According to ωB97M-V/C-PCM//B3LYP-D4 with no outer waters, [WO$_4$]²⁻(aq) + H$_2$O$_2$(aq) ⇌ [WO$_3$(O$_2$)]²⁻(aq) + H$_2$O (ligand, in any protonation state: peroxide) (remark: not checked against measurements, and ωB97M-V/SMD's mean absolute error on binding constants is 8.1 log units) has a log K$_{eq}$ at 25 °C of 4.1.

At the G0W0 from r2SCAN + r2SCAN relaxation energies level, the Mo interstitial (Mo$_\text{i}$) in 3C-SiC (F$\bar{4}$3m) (remark: a lower state may be missing; less sure for a partly filled d or f shell; not converged with the cell's size; not checked against measurements) shows a (+1/+2) double donor level above the valence band of 1.08 eV and a (0/+1) donor level above the valence band of 1.86 eV.

At the r²SCAN level, an O atom (bonded to 1 In, 1 Ga and 1 Zn; 2.92 Å from the defect) at an O vacancy (charge +2; the missing O was bonded to 2 In, 1 Ga and 1 Zn; nearest metals Zn at 2.2 Å, In at 2.5 Å, In at 2.6 Å, Ga at 3.0 Å and Ga at 3.3 Å) in a-InGaZnO$_4$ at a low density of 5.53 g/cm³ (remark: not checked against measurements; a learned potential made the glass; includes a lasting rearrangement of the glass; without the cell's charged background, about 0.2 eV higher per unit of positive charge; with the core hole its sign may differ) shows an initial-state chemical shift of the O 1s binding energy from its mean in the defect-free film of 0.01 eV and an initial-state contribution to the O 1s binding energy shift, referenced to the same atom with no defect present of 0.26 eV.

According to HSE, CH on S's site in free-standing monolayer 1T-SnS2 (remark: a further charge may be stable) has an upper limit of the stable charge-state range of 1 e and a stable charge state, min. of -1 e.

At the scalar-relativistic Hartree-Fock level, an isolated system of one neutral fluorine atom and one neutral magnesium atom (lowest electronic state found, relative to the separated-atom limit) (remark: not checked against measurements) shows an interaction energy ΔE$_{int}$ at 0.9 Å of 47.82 eV, an interaction energy ΔE$_{int}$ at 1 Å of 27.82 eV, an interaction energy ΔE$_{int}$ at 1.1 Å of 14.43 eV, an interaction energy ΔE$_{int}$ at 1.2 Å of 6.386 eV, an interaction energy ΔE$_{int}$ at 1.3 Å of 1.660 eV and an interaction energy ΔE$_{int}$ at 1.4 Å of -1.036 eV.

At the HSE06 on r2SCAN geometries level, an In atom (neighbours O at 2.12, 2.18, 2.20, 2.20, 2.21 and 2.30 Å; nearest metal Zn at 3.11 Å; 6.17 Å from the defect) at an O vacancy holding one H (charge 0; as H on metal; the missing O was bonded to 1 In and 2 Ga; nearest metals Ga at 1.9 Å, In at 2.1 Å, Ga at 2.6 Å, Zn at 2.7 Å and In at 3.3 Å) in non-crystalline In–Ga–Zn oxide with [In]:[Ga]:[Zn] = 1:2:1 (remark: not checked against measurements; a learned potential made the glass; this method's Ga and In couplings were 30 to 70% too small in two measured radicals; the isotropic part lacks core polarization; this form is never the stable one in HSE06) shows an A$_{iso}$(¹¹⁵In) of 46.3 MHz, a principal ¹¹⁵In hyperfine coupling constant of least magnitude of 44.0 MHz, a principal value of A(¹¹⁵In) with the second-largest magnitude of 44.2 MHz and a principal value of A(¹¹⁵In) with the largest magnitude of 50.7 MHz.

According to r2SCAN+rVV10, one H2O molecule in glassy Al$_2$SiO$_5$ (most favorable site in one cell, center to nearest glass atom 2.23 Å before insertion, shortest contact after insertion 1.61 Å for H–O) (remark: not checked against measurements; a learned potential made the glass; bonds of the glass change; for the intact gas, which may also react with the glass) has an E$_{sol}$ (vs. free gas, < 0 if bound) of -1.72 eV and a zero-point energy correction to the solution energy of 0.12 eV.

At the HSE06 on r2SCAN geometries level, InP (F-43m) with 6.25% of the In atoms replaced by Sn (1.2×10²¹ cm⁻³) (periodic dopant array, charge state q = 0, cell fixed to the undoped r2SCAN+rVV10 lattice, no SOC) (remark: not checked against measurements) shows an energy shift of the top of the valence band on doping, with the cores of the host atoms lined up of -0.049 eV, a remaining spectral weight at the top of the valence band of 99 %, a VBM weight on Sn of 1.1 %, a valence band edge spin splitting (minority minus majority) of 0.021 eV, a doping-induced conduction band edge shift (aligned at the host cores) of -0.208 eV and a retained spectral weight at the conduction band minimum (CBM) of 90 %.